1. Gd₃Mg₃Hg₂Zn in P6̄2m: r²SCAN EFG tensor eigenvalue Vzz for Hg 15.0 ×10²¹ V/m², asymmetry parameter of the electric field gradient at Hg 0.26, magnitude of the Hg quadrupole coupling constant 141 MHz, highest-frequency Hg NQR line 71.1 MHz
2. La₅InGa₂ in I4/mcm: r²SCAN EFG tensor eigenvalue Vzz for In 1.60 ×10²¹ V/m², asymmetry parameter of the electric field gradient at In 0.00, magnitude of the In quadrupole coupling constant 29.9 MHz, highest-frequency In NQR line 4.99 MHz, EFG tensor eigenvalue Vzz for Ga 2.97 ×10²¹ V/m², asymmetry parameter of the electric field gradient at Ga 0.08
3. CsLaHgTe₃ in Cmcm: r²SCAN+rVV10 EFG tensor eigenvalue Vzz for Hg -14.7 ×10²¹ V/m², asymmetry parameter of the electric field gradient at Hg 0.36, magnitude of the Hg quadrupole coupling constant 138 MHz, highest-frequency Hg NQR line 70.5 MHz
4. Cs2AuBr7 in I4/mmm: r²SCAN+rVV10 EFG tensor eigenvalue Vzz for Au 4.98 ×10²¹ V/m², asymmetry parameter of the electric field gradient at Au 0.00
5. La₂AuSb₄ in P4̄m2: r²SCAN+rVV10 EFG tensor eigenvalue Vzz for Au 6.29 ×10²¹ V/m², asymmetry parameter of the electric field gradient at Au 0.00
6. LaIrCuAl₅ in Imm2: r²SCAN EFG tensor eigenvalue Vzz for Ir -2.25 ×10²¹ V/m², asymmetry parameter of the electric field gradient at Ir 0.43
7. FePdAu in Cmcm: r²SCAN EFG tensor eigenvalue Vzz for Au -2.72 ×10²¹ V/m², asymmetry parameter of the electric field gradient at Au 0.40, magnitude of the Au quadrupole coupling constant 36.0 MHz, highest-frequency Au NQR line 18.5 MHz
8. La2Ni2Pt5In in P4/mbm: r²SCAN EFG tensor eigenvalue Vzz for La -0.83 ×10²¹ V/m², asymmetry parameter of the electric field gradient at La 0.47, magnitude of the La quadrupole coupling constant 4.15 MHz, highest-frequency La NQR line 0.870 MHz
9. NiRh4Ir2Pt2 in C2/m: r²SCAN EFG tensor eigenvalue Vzz for Ir -5.19 ×10²¹ V/m², asymmetry parameter of the electric field gradient at Ir 0.32
10. C8H20AuF6N4P in C2/m: r²SCAN+rVV10 EFG tensor eigenvalue Vzz for Au -100 ×10²¹ V/m², asymmetry parameter of the electric field gradient at Au 0.09, magnitude of the Au quadrupole coupling constant 1327 MHz, highest-frequency Au NQR line 665 MHz
11. La₂HfIr₄Si₃ in P4̄m2: r²SCAN EFG tensor eigenvalue Vzz for Hf 13.1 ×10²¹ V/m²
12. LaPdHg in P6̄2m: r²SCAN EFG tensor eigenvalue Vzz for Hg -2.98 ×10²¹ V/m², asymmetry parameter of the electric field gradient at Hg 0.95
13. MgIr₄Sn₆ in I4̄2m: r²SCAN EFG tensor eigenvalue Vzz for Ir 4.15 ×10²¹ V/m², asymmetry parameter of the electric field gradient at Ir 0.43
14. Cs₂Ac₂IrO₇ in R3̄c: r²SCAN EFG tensor eigenvalue Vzz for Ir 5.92 ×10²¹ V/m², asymmetry parameter of the electric field gradient at Ir 0.02, magnitude of the Ir quadrupole coupling constant 117 MHz, highest-frequency Ir NQR line 58.4 MHz
15. HgMnI₂ in R3̄m: r²SCAN+U+rVV10 EFG tensor eigenvalue Vzz for Hg -0.73 ×10²¹ V/m², asymmetry parameter of the electric field gradient at Hg 0.00, magnitude of the Hg quadrupole coupling constant 6.80 MHz, highest-frequency Hg NQR line 3.40 MHz
16. K₂Au in I4/mcm: r²SCAN EFG tensor eigenvalue Vzz for Au -0.07 ×10²¹ V/m², asymmetry parameter of the electric field gradient at Au 0.00
17. Sr₈Ag₂Zn in Cm: r²SCAN EFG tensor eigenvalue Vzz for Ag -6.40 ×10²¹ V/m², asymmetry parameter of the electric field gradient at Ag 0.50, EFG tensor eigenvalue Vzz for Zn 1.63 ×10²¹ V/m², asymmetry parameter of the electric field gradient at Zn 0.35, magnitude of the Zn quadrupole coupling constant 4.82 MHz, highest-frequency Zn NQR line 1.41 MHz
18. Sc₃Ir in Cmcm: r²SCAN EFG tensor eigenvalue Vzz for Ir 20.8 ×10²¹ V/m², asymmetry parameter of the electric field gradient at Ir 0.06, magnitude of the Ir quadrupole coupling constant 411 MHz, highest-frequency Ir NQR line 206 MHz
19. La₄Ni₃Ir in Pmm2: r²SCAN EFG tensor eigenvalue Vzz for Ir 13.7 ×10²¹ V/m², asymmetry parameter of the electric field gradient at Ir 0.16, magnitude of the Ir quadrupole coupling constant 269 MHz, highest-frequency Ir NQR line 135 MHz
20. Y2Pt6CuB in R-3m: r²SCAN EFG tensor eigenvalue Vzz for B -0.34 ×10²¹ V/m²
21. Hf₆IrGa₂ in P6̄2m: r²SCAN EFG tensor eigenvalue Vzz for Ir 50.4 ×10²¹ V/m², asymmetry parameter of the electric field gradient at Ir 0.00, magnitude of the Ir quadrupole coupling constant 995 MHz, highest-frequency Ir NQR line 498 MHz
22. BaAuGe2 in Cmcm: r²SCAN EFG tensor eigenvalue Vzz for Au 42.8 ×10²¹ V/m², asymmetry parameter of the electric field gradient at Au 0.54
23. LaAu₂Al in Pnma: r²SCAN EFG tensor eigenvalue Vzz for Au -19.7 ×10²¹ V/m², asymmetry parameter of the electric field gradient at Au 0.72
24. Ca₂IrPtZn in Imm2: r²SCAN EFG tensor eigenvalue Vzz for Ir -31.9 ×10²¹ V/m², asymmetry parameter of the electric field gradient at Ir 0.48